r2SCAN0 run on Ag2ZnSnS4 [I-42m], at 6 GPa finished: calculated lowest direct band-gap energy E_dir = 2.449 eV
PBEsol+D3(BJ) run on CsRbH2 [P4/mmm], +1.2% biaxial strain in the (110) plane finished: calculated lowest direct band-gap energy E_dir = 2.727 eV
B3LYP run on In2GaAl2As5 [I-4m2] finished: calculated lowest direct band-gap energy E_dir = 1.610 eV
MS2 run on Sr2Sc2O5 [P4/mmm], on the lattice of Sr2Lu2O5 finished: calculated lowest direct band-gap energy E_dir = 2.147 eV
evGW0@r2SCAN run on MgCd4Se5 [I-4] finished: calculated lowest direct band-gap energy E_dir = 2.150 eV
r2SCAN meta-GGA run on GaScAl2N4 [I-4m2] finished: calculated lowest direct band-gap energy E_dir = 2.464 eV
HSE06 hybrid DFT run on Cd2Zn2Se3Te [P3m1] finished: calculated lowest direct band-gap energy E_dir = 0.767 eV, median of the optical transition energies = 5.660 eV
HSE06 hybrid DFT run on FeGa3 [P4_2/mnm] finished: calculated lowest direct band-gap energy E_dir = 1.554 eV
GW (G0W0 from HSE06) run on Mo3S4Se2 [Cm] finished: calculated lowest direct band-gap energy E_dir = 1.877 eV
r2SCAN meta-GGA run on MgBe2Zn2S5 [R3m], -1% biaxial strain in the (10-10) plane finished: calculated lowest direct band-gap energy E_dir = 3.476 eV
rev-vdW-DF2 run on SeO2 [Pmc2_1], -1% biaxial strain in the (010) plane (remark: doubtful: it relaxed to a cell whose proportions differ from the given one's by over 8%) finished: calculated lowest direct band-gap energy E_dir = 3.732 eV
DFT (PBEsol) run on SrO2 [I4/mmm], at 3 GPa finished: calculated lowest direct band-gap energy E_dir = 2.715 eV
LAK run on BaSrNb4O12 [P2/m] finished: calculated lowest direct band-gap energy E_dir = 3.706 eV [observed: Ba0.5Sr0.5Nb2O6 (alloy, P4bm): smallest direct gap 4.4 eV (photoelectrolysis quantum efficiency)]
OFR2 run on C2H5N3O3 [Cc], at 3 GPa finished: calculated lowest direct band-gap energy E_dir = 3.188 eV
HSE06 hybrid DFT run on Li2ZnBr2I2 [P1], +2% uniaxial strain along [010] finished: calculated lowest direct band-gap energy E_dir = 4.545 eV, reciprocal of the direction-averaged inverse hole effective mass = 1.253 m_0, strain energy = 0.424 meV per atom, tension-positive uniaxial stress = 0.215 GPa
HSE06 hybrid DFT run on CsAu2As [Cmcm] finished: calculated lowest direct band-gap energy E_dir = 1.756 eV